Calculated properties

r2SCAN predicts that HfTiZn17 (R3m) has a states at Fermi level with spin-orbit coupling of 0.28 per eV per atom and a cohesive energy with spin-orbit coupling of 1.98 eV/atom.
r2SCAN gives NiPt (Cm) a states at Fermi level with spin-orbit coupling of 0.80 per eV per atom and a cohesive energy with spin-orbit coupling of 4.94 eV/atom.
r2SCAN gives WAl (Fd-3m) a states at Fermi level with spin-orbit coupling of 0.16 per eV per atom and a cohesive energy with spin-orbit coupling of 5.65 eV/atom.
r2SCAN gives YAu2Al5 (Immm) a states at Fermi level with spin-orbit coupling of 0.26 per eV per atom.
r2SCAN predicts that CrTa2Se4 (C2/m) has a states at Fermi level with spin-orbit coupling of 0.30 per eV per atom.
r2SCAN predicts that HfPd12Sn3 (P4/mmm) has a states at Fermi level with spin-orbit coupling of 0.20 per eV per atom.
r2SCAN predicts that Y6IrIn2 (Amm2) has a states at Fermi level with spin-orbit coupling of 0.88 per eV per atom.
r2SCAN gives MgAuP (P3m1) a states at Fermi level with spin-orbit coupling of 0.19 per eV per atom.
r2SCAN+U predicts that Tl2Cu3CrF12 (C2/m) has a states at Fermi level with spin-orbit coupling of 0.10 per eV per atom.
r2SCAN+rVV10 gives K3CrNp3S8 (R-3m) a states at Fermi level with spin-orbit coupling of 0.17 per eV per atom.
r2SCAN gives BaIrSn (C2/m) a states at Fermi level with spin-orbit coupling of 0.40 per eV per atom.
r2SCAN predicts that RhIrO4 (Cmmm) has a states at Fermi level with spin-orbit coupling of 0.43 per eV per atom and a cohesive energy with spin-orbit coupling of 4.84 eV/atom.
r2SCAN gives ScNiSn2 (Cmcm) a states at Fermi level with spin-orbit coupling of 0.44 per eV per atom.
r2SCAN predicts that MgHfPdAg (F-43m) has a states at Fermi level with spin-orbit coupling of 0.56 per eV per atom.
r2SCAN predicts that WRu3 (P-6m2) has a states at Fermi level with spin-orbit coupling of 0.98 per eV per atom and a cohesive energy with spin-orbit coupling of 6.40 eV/atom.
r2SCAN+rVV10 gives Na2AgPuBr8 (P2/m) a states at Fermi level with spin-orbit coupling of 0.14 per eV per atom.
r2SCAN gives Nb3V5Ir4B8 (Pm) a states at Fermi level with spin-orbit coupling of 0.51 per eV per atom and a cohesive energy with spin-orbit coupling of 6.62 eV/atom.
r2SCAN predicts that La2Co2Sn (C2/c) has a states at Fermi level with spin-orbit coupling of 0.66 per eV per atom.
r2SCAN gives Pt2Ge (Pnma) a states at Fermi level with spin-orbit coupling of 0.21 per eV per atom.
r2SCAN gives Pd2AuIn4 (R-3m) a states at Fermi level with spin-orbit coupling of 0.40 per eV per atom.
r2SCAN gives La2Au4Ga3Al (P-4m2) a states at Fermi level with spin-orbit coupling of 0.52 per eV per atom.
r2SCAN predicts that Rb2Ir3S6 (C2/m) has a states at Fermi level with spin-orbit coupling of 0.69 per eV per atom and a cohesive energy with spin-orbit coupling of 4.25 eV/atom.
r2SCAN predicts that Y3SnN (Cmcm) has a states at Fermi level with spin-orbit coupling of 0.55 per eV per atom.
r2SCAN predicts that PdPtBi (C2/m) has a states at Fermi level with spin-orbit coupling of 0.56 per eV per atom.